Calculated properties

compound & symmetry & theory & result \\
\hline
SnAgSeS & P4mm, No. 99 & r2SCAN+rVV10 & Ag 4d electron count per atom (filled states) 9.8; mean energy of the filled silver 4d states measured from the Fermi level -3.44 eV; Sn 5s electron count per atom (filled states) 1.6; mean energy of the filled tin 5s states measured from the Fermi level -6.92 eV; Sn 5p electron count per atom (filled states) 2.0; Se 4p electron count per atom (filled states) 4.5 \\
Ta$_6$Bi$_6$SrBa$_2$O$_{27}$ & Immm, No. 71 & DFT-r2SCAN & Ta 5d electron count per atom (filled states) 2.4; mean energy of the filled tantalum 5d states measured from the valence band edge -3.82 eV; O 2p electron count per atom (filled states) 5.0; mean energy of the filled oxygen 2p states measured from the valence band edge -2.49 eV \\
AlAg$_2$Zr$_2$ & Cmmm, No. 65 & DFT-r2SCAN & Zr 4d electron count per atom (filled states) 3.2; mean energy of the filled zirconium 4d states measured from the Fermi level -1.71 eV; Ag 4d electron count per atom (filled states) 9.8; mean energy of the filled silver 4d states measured from the Fermi level -4.90 eV; Al 3p electron count per atom (filled states) 2.2; mean energy of the filled aluminum 3p states measured from the Fermi level -2.68 eV \\
YMgSn2 & I-42m & DFT-r2SCAN & Y 4d electron count per atom (filled states) 2.3; mean energy of the filled yttrium 4d states measured from the Fermi level -2.29 eV; Sn 5s electron count per atom (filled states) 1.5; mean energy of the filled tin 5s states measured from the Fermi level -7.45 eV; Sn 5p electron count per atom (filled states) 3.2; mean energy of the filled tin 5p states measured from the Fermi level -2.57 eV \\
CuRu$_5$Ta$_2$B$_2$ & P4/mbm, No. 127 & DFT-r2SCAN & B 2p electron count per atom (filled states) 2.5; mean energy of the filled boron 2p states measured from the Fermi level -4.63 eV \\
Zn$_2$Au$_4$Ag$_5$ & P2/m, No. 10 & DFT-r2SCAN & Ag 4d electron count per atom (filled states) 9.9; mean energy of the filled silver 4d states measured from the Fermi level -4.60 eV; Au 5d electron count per atom (filled states) 9.8; mean energy of the filled gold 5d states measured from the Fermi level -4.71 eV; Zn 3d electron count per atom (filled states) 10; mean energy of the filled zinc 3d states measured from the Fermi level -7.86 eV \\
Co$_6$MgY$_{12}$ & Im$\bar{3}$, No. 204 & DFT-r2SCAN & Y 4d electron count per atom (filled states) 2.1; mean energy of the filled yttrium 4d states measured from the Fermi level -1.40 eV; Co 3d electron count per atom (filled states) 7.9; mean energy of the filled cobalt 3d states measured from the Fermi level -1.80 eV \\
RuCa$_3$ & Cmcm, No. 63 & r2SCAN+rVV10 & Ru 4d electron count per atom (filled states) 8.4; mean energy of the filled ruthenium 4d states measured from the Fermi level -1.09 eV \\
ZnNi$_3$Ca$_3$ & Cmcm, No. 63 & DFT-r2SCAN & Ni 3d electron count per atom (filled states) 9.1; mean energy of the filled nickel 3d states measured from the Fermi level -1.55 eV; Zn 3d electron count per atom (filled states) 10; mean energy of the filled zinc 3d states measured from the Fermi level -7.23 eV \\
Rh$_5$NiCr$_2$ & I4/mmm, No. 139 & DFT-r2SCAN & Cr 3d electron count per atom (filled states) 4.9; mean energy of the filled chromium 3d states measured from the Fermi level -2.34 eV; Ni 3d electron count per atom (filled states) 8.7; mean energy of the filled nickel 3d states measured from the Fermi level -2.22 eV; Rh 4d electron count per atom (filled states) 8.2; mean energy of the filled rhodium 4d states measured from the Fermi level -3.08 eV \\
ScNi2As2 & P4/nmm & DFT-r2SCAN & Sc 3d electron count per atom (filled states) 1.9; mean energy of the filled scandium 3d states measured from the Fermi level -2.43 eV; Ni 3d electron count per atom (filled states) 8.9; mean energy of the filled nickel 3d states measured from the Fermi level -2.34 eV; As 4s electron count per atom (filled states) 1.6; mean energy of the filled arsenic 4s states measured from the Fermi level -12.17 eV \\
Bi2SnPbRb2 & P3m1, No. 156 & r2SCAN+rVV10 & Rb 4p electron count per atom (filled states) 6.0; mean energy of the filled rubidium 4p states measured from the valence band edge -12.57 eV; Pb 6s electron count per atom (filled states) 1.8; mean energy of the filled lead 6s states measured from the valence band edge -8.31 eV; Pb 6p electron count per atom (filled states) 2.5; mean energy of the filled lead 6p states measured from the valence band edge -2.06 eV \\
ZnCoMn & I4mm, No. 107 & DFT-r2SCAN & Mn 3d electron count per atom (filled states) 5.8; mean energy of the filled manganese 3d states measured from the Fermi level -2.33 eV; Co 3d electron count per atom (filled states) 8.0; mean energy of the filled cobalt 3d states measured from the Fermi level -1.85 eV; Zn 3d electron count per atom (filled states) 9.9; mean energy of the filled zinc 3d states measured from the Fermi level -7.30 eV \\
tricopper silicide (Cu$_3$Si) & P6$_3$/mmc, No. 194 & DFT-r2SCAN & Cu 3d electron count per atom (filled states) 9.7; mean energy of the filled copper 3d states measured from the Fermi level -3.68 eV; Si 3p electron count per atom (filled states) 3.5; mean energy of the filled silicon 3p states measured from the Fermi level -4.51 eV \\
In$_5$Pt$_3$Mg & C2/c, No. 15 & DFT-r2SCAN & Pt 5d electron count per atom (filled states) 9.1; mean energy of the filled platinum 5d states measured from the Fermi level -3.42 eV; In 5s electron count per atom (filled states) 1.2; mean energy of the filled indium 5s states measured from the Fermi level -5.81 eV; In 5p electron count per atom (filled states) 2.0; mean energy of the filled indium 5p states measured from the Fermi level -3.45 eV \\
Rh$_2$AsO$_6$ & Pnnm, No. 58 & DFT-r2SCAN & O 2p electron count per atom (filled states) 4.8; mean energy of the filled oxygen 2p states measured from the Fermi level -4.73 eV \\